Compound, Space group, Method, Remark, E_form [eV/atom]
YSc3Sb3Te, "Imma, orthorhombic", vdW-DF-cx, doubtful: it includes the strain energy of another functional's geometry, -1.12
Ir3Ag4Cu, "P2/m, monoclinic", GGA-PBEsol, -, 0.43
MnNi5, "Imm2, orthorhombic", PET-OMat-S (machine-learned potential), not the ground state, -0.05
TiMo3S2Te6, "P3m1, trigonal", HSE06 hybrid DFT, doubtful: it includes the strain energy of another functional's geometry, -0.49
LuSc3Ru6Ni2, "R3m, rhombohedral", SOGGA11, -, -0.43
Ti6Co4Si3Ge3, "Amm2, orthorhombic", SevenNet-0 (machine-learned potential), -, -0.74
ZnYAlSeTe3, "P1, triclinic", MACE-MPA-0 (machine-learned potential), -, -0.80
Ti3Cu, "Pm-3m, cubic", PET-OMat-S (machine-learned potential), -, 0.00
LuCo3CuC, "P6/mmm, hexagonal", MS-PBEl, doubtful: it includes the strain energy of another functional's geometry, -0.16
SrRuAs, P4/nmm, optB88-vdW, -, -0.61
ReFe2Al, F-43m, DFT-LDA, -, -0.04
Ti5Te4, I4/m, MACE-MPA-0 (machine-learned potential), -, -0.28